{"compound": "Y2Cu3InGa4", "space_group": "C222", "system": "Sn substituting for Ga (site 1 of 3), 1 in 12", "method": "HSE", "electronic density of states near the Fermi level (within about 0.4 eV) [states/eV per atom]": 0.289}